Calculations on the reaction CH2C(CH2)N* → CH2C(CH)N* + H* on Al/Cu-terminated η2-CuAl(001) (axes b < c < a) with harmonic transition-state theory on rev-vdW-DF2 (remark: this method missed its lab check on barriers; the surface itself rearranges) yield a log10 of the backward rate constant in s⁻¹ (300 °C, per site at unit coverages) of 5.5.

With harmonic transition-state theory on RPBE//rev-vdW-DF2, we obtain for the reaction Al(Me-amd)I2* → Al(Me-amd)I* + I* on Al-terminated NiAl(100) (Me-amd: N,N'-dimethylacetamidinate) (remark: close to its periodic image, so may depend on the cell's size; no saddle was found on the path) a log10 of the backward rate constant in s⁻¹ (300 °C, per site at unit coverages) of 6.7 and a log10 of the reaction probability per collision from the gas (300 °C) of 0.0.